Computed values

According to r2SCAN with HSE06 band edges, F on O's site in SrLaMgTaO6 [Pc] (site 2a at 0.0 0.48 0.79) (remark: further charges may be stable) has a (1+/0) donor level above the valence band of 4.90 eV and a (1+/0) donor level below the conduction band of 0.90 eV.
According to DD-RSH-CAM, a Sb dopant on a Se site in Th2Se5 [#60] (site 8d at 0.13 0.39 0.12) has a (0/1-) acceptor level above the valence band of 0.00 eV and a (0/1-) acceptor level below the conduction band of 1.27 eV.
At the HSE06 level, the Cd self-interstitial in ordered Hg0.5Cd0.5S [#31] (remark: further charges may be stable) shows a (2+/1+) double donor level above the valence band of 1.21 eV, a (2+/1+) double donor level below the conduction band of 0.03 eV, a (1+/0) donor level above the valence band of 1.24 eV and a (1+/0) donor level below the conduction band of 0.00 eV.
According to HSE06, Al on Si's site next to N on O's site in ZrSiO4 [I41/amd] has a (1-/2-) double acceptor level above the valence band of 3.11 eV and a (1-/2-) double acceptor level below the conduction band of 3.34 eV.
At the r2SCAN with HSE06 band edges level, a vanadium vacancy defect in m-LaVO4 shows a (2-/3-) triple acceptor level above the valence band of 3.05 eV, a (2-/3-) triple acceptor level below the conduction band of 2.10 eV, a (3-/5-) transition level above the valence band of 3.44 eV and a (3-/5-) transition level below the conduction band of 1.71 eV.
According to r2SCAN with HSE06 band edges, interstitial Zr in perovskite CaZrS3 [Pnma] (remark: further charges may be stable) has a (4+/3+) transition level above the valence band of 1.45 eV, a (4+/3+) transition level below the conduction band of 0.58 eV, a (2+/1+) double donor level above the valence band of 1.89 eV and a (2+/1+) double donor level below the conduction band of 0.14 eV.
At the HSE06 level, a Ba vacancy defect in BaB2Se4 [#66] shows a (0/2-) transition level above the valence band of 0.75 eV and a (0/2-) transition level below the conduction band of 1.79 eV.
According to HSE06, Cl on O's site in ZnO [P63mc] (site 2b at 1/3 2/3 0.29) has a (1+/0) donor level above the valence band of 2.41 eV and a (1+/0) donor level below the conduction band of 0.03 eV.
According to r2SCAN+rVV10 with HSE06 band edges, Mn on Ga's site in CdGaSbSe [R3m] has a (0/1-) acceptor level above the valence band of 0.20 eV and a (0/1-) acceptor level below the conduction band of 0.76 eV.
According to HSE06, a Sm dopant on a Bi site in Bi2MgO4 [#12] (remark: 4f levels left out) has a (2+/1+) double donor level above the valence band of 0.30 eV, a (2+/1+) double donor level below the conduction band of 2.93 eV, a (1+/0) donor level above the valence band of 0.32 eV and a (1+/0) donor level below the conduction band of 2.91 eV.
At the DD-RSH-CAM level, the Ga self-interstitial in GaAs (remark: further charges may be stable) shows a (2+/1+) double donor level above the valence band of 0.24 eV, a (2+/1+) double donor level below the conduction band of 1.29 eV and a (1+/0) donor level below the conduction band of 0.00 eV.
At the DD-RSH-CAM level, a Si dopant on an O site in cubic Dy2O3 (remark: 4f levels left out) shows a (4+/3+) transition level above the valence band of 4.42 eV, a (4+/3+) transition level below the conduction band of 2.49 eV, a (0/2-) transition level above the valence band of 5.84 eV and a (0/2-) transition level below the conduction band of 1.07 eV.